DFT results

an O vacancy with 2 N in place of 2 O beside it near the interface of amorphous SiO2 on amorphous InGaZnO4 (6.4 Å into the amorphous InGaZnO4 from interface 1) was studied in TASK (remark: one site in one model; a metastable level in HSE06; the glass itself may hold the carrier; a nearby site is lower; a lower state of another sort isn't counted; includes a wider rearrangement of the stack; the same calculation in HSE06 missed its lab check), where its transition level above valence band of amorphous InGaZnO4 (+3/+2) equals 0.82 eV.
Al_Ga near the a-Al2O3/a-InGaZnO4 interface (at a depth of 1.1 Å in amorphous InGaZnO4 from interface 1, 4-fold coordinated by O) was studied in HSE (remark: one site in one model; the glass itself may hold the carrier; this method missed its lab check), where its transition level above valence band of amorphous InGaZnO4 (+1/0) equals 0.97 eV, its transition level below conduction band of amorphous InGaZnO4 (+1/0) equals 1.65 eV, its transition level above valence band of amorphous Al2O3 (+1/0) equals 0.57 eV and its transition level below conduction band of amorphous Al2O3 (+1/0) equals 4.86 eV.